{"formula": "reaction Zr(cyclo[CCHCHCHCH])(Cp)* → Zr(Cp)* + cyclo[CCHCHCHCH]* on Al-terminated D023-ZrAl3(110)", "xc": "harmonic transition-state theory on optB88-vdW//rev-vdW-DF2", "remark": "the same calculation in rev-vdW-DF2 missed its lab check on barriers; an adsorbate's ring lies on the surface, and has nearly left its metal", "log10(k1/s⁻¹), forward step, T = 200 °C": 3.7, "log10(k1/s⁻¹), forward step, T = 300 °C": 5.4, "log10(k1/s⁻¹), forward step, T = 400 °C": 6.6}